Crystal  Method  Pd-I distance to the leaving ligand in the reactant [Å]  Total Wiberg-Mayer bond order to the leaving ligand  Relaxed force constant of the bond that breaks [N/m]  Bader charge on the leaving ligand in the reactant [e]  Electronic dissociation energy to unrelaxed fragments [kJ/mol]
the gas-phase reaction PdI2 → PdI + I  PBE0-D3(BJ)  2.460  0.81  184  -0.08  202